DFT results

When substitutional P at the C site near the interface between SiO₂ and the polar faces of 4H-SiC (1.2 Å into the 4H-SiC from interface 1, the Si face, (0001), of 4H-SiC against SiO2, at a site bonded to 4 Si, Fermi level at the VBM of 4H-SiC, against black P and graphite) is calculated with HSE06 (remark: one site in one model; not checked against measurements), the formation energy (charge +1) is -0.48 eV.

When the Sn_{Si}-Hf_{Si} complex in quartz (silica) in P3₂21, No. 154 (charge -1, spin 1/2, about C1 symmetry, nucleus: Hf with 4 O at 1.87 to 1.94 Å, part of the defect, 3.49 Å from the atom with the most spin) is calculated with DD-PBE0 on HSE06 geometries (remark: a lower, rearranged state exists), the net spin on the atom (in its Voronoi cell) is 0.001 electrons.

We ran HSE06 on the W_{Hf}-C_{O} complex in HZO in Pc, No. 7 (polar orthorhombic phase, Hf and Zr in alternate (001) planes, charge +1, spin 1/2, on the O site with 2 Hf and 1 Zr at a mean 2.11 Å, about C1 symmetry, nucleus: O with 1 W at 2.01 Å and 2 Zr at 2.10 to 2.22 Å, 2.78 Å from the atom with the most spin) (remark: this charge is never the stable one) and found that its net p spin on the atom (in its PAW sphere) is 0.026 electrons.

When a single F adatom on 4% biaxially tensile-strained freestanding monolayer 2H-WSe₂ is calculated with dielectric-dependent range-separated hybrid r2SCAN (remark: such values missed their lab check), the transition level above valence band (0/-1) is 1.05 eV, the transition level below conduction band (0/-1) is 0.91 eV and the transition level relative to the vacuum level (0/-1) is -4.80 eV.

We ran HSE06 on r2SCAN geometries on a Zn atom (bonded to 4 O; 2.63 Å from the defect) at an O vacancy with one H 3.6 Å away (charge -1; as H on metal; the missing O was bonded to 2 In and 1 Ga; the metals nearest to the vacant site are Zn at 1.5 Å, In at 1.9 Å, Zn at 2.1 Å, Zn at 2.6 Å and Ga at 3.0 Å) in amorphous InGaZnO4 (cooled at 270 K/ps) (remark: such values missed their lab check; a learned potential made the glass; metals trap two of the electrons, and in HSE06 such forms are almost never as stable as charge +1; includes a lasting rearrangement of the glass) and found that its quadrupole coupling C_Q of ⁶⁷Zn is 36.1 MHz.

We ran PBEsol on a Na monomer on Al(111) (remark: the same calculation in r2SCAN+rVV10 missed its lab check on barriers) and found that its hopping diffusion barrier in the easiest direction is 0.010 eV.

We ran HSE06 on iron-doped wurtzite GaN (16.7% of cation sites) (stress-free, Ga₄₀Fe₈N₄₈ SQS supercell, one configuration, monodomain) (remark: not checked against measurements; an electronic state is unsure) and found that its elastic constant C11 is 346 GPa, its elastic constant C12 is 137 GPa, its elastic constant C13 is 107 GPa, its elastic constant C33 is 372 GPa and its elastic constant C44 is 92 GPa.

We ran rev-vdW-DF2 with HSE06 band edges on a W_{In} center in AlInP₂ in P4̄m2, No. 115 (chemical potentials referenced to the elemental phases) (remark: not checked against measurements) and found that its formation energy with Fermi level in mid gap is 2.75 eV and its most stable charge with Fermi level in mid gap is 1 e.

When a Clᵢ center in silver in Fm3̄m, No. 225 (minimum-energy position, CN = 6 (Cl–Ag), via dissociation of HCl into dissolved Cl and free H₂) is calculated with RPBE on rescaled r2SCAN geometries (remark: not checked against measurements), the solution energy (without zero-point energy) is 3.03 eV and the solution energy (with zero-point energy from r2SCAN) is 3.03 eV.

We ran PBE0-D3(BJ)/SMD//B3LYP-D4 on aqueous-phase scission of the tungsten–oxygen bond in WO₂(OH)-OWO₂OH (a molecular model for WO₃) by HF (microsolvated by 2 extra waters, 1 mol/L etchant, metal binds the entering ligand first) (remark: this method missed its lab check; a lower path may exist; rough, as its top isn't a saddle; the metal has fewer neighbors than in many solids, so may react far more easily than its film; the metal may hold too few waters; ωB97M-V's barriers on metals are below measured ones; forms with a further bridge, which can be much lower, were left out) and found that its Gibbs energy barrier at 25 °C (largest rise from the reactants or any minimum reached first) is 48.5 kJ/mol and its log10 of the Eyring rate per bond in s⁻¹ (25 °C, 1 mol/L of etchant) is 4.3.

We ran HSE06 on r2SCAN+rVV10 geometries on Al/Cl co-doped ZrO₂ (antipolar o-phase, Pbca, 6.25% Al on cation sites, 3.12% Cl on anion sites) (zero external stress, random alloy modelled by one Zr₃₀Al₂O₆₂Cl₂ SQS) (remark: not checked against measurements) and found that its highest filled level relative to the polar Pca21 phase's (aligned at the anions) is 0.11 eV and its lowest empty level relative to the polar Pca21 phase's (aligned at the anions) is -0.15 eV.

When randomly placed Ru atoms on Ta sites in tantalum in Im3̄m, No. 229 (3.0 defects per 100 lattice sites) is calculated with PBEsol, the typical distance from Ru to the nearest Ru is 4.70 Å, the typical distance from Ru to the nearest Ta is 2.75 Å and the typical distance from Ta to the nearest Ta is 2.81 Å.